NiPdCuIn (#47) by r2SCAN meta-GGA => bulk elastic modulus 157 GPa
Sr2BeSb2 (#132) by r2SCANh => volume 30 A^3/atom
Ca2Y3Ni10Ir2 (#44) by r2SCAN meta-GGA => magnetic moment 0.0 μ_B/atom
Mg2Pt3B (P4332) by r2SCAN meta-GGA => crystallographic density Dx 12.68 g/cm3, formation energy with respect to competing phases 60 meV atom⁻¹, cohesive energy Ec 5.10 eV atom⁻¹, D(EF) 0.22 per eV per atom